When Hf on Ga's site with added H near the interface of amorphous Al2O3 on β-Ga2O3(-201) (distance into β-Ga2O3 from interface 1: 2.3 Å) is calculated with HISS (remark: one site in one model; shallow levels aren't counted; its depth differs with its charge), the stable charge across the gap of β-Ga2O3 is 2 e.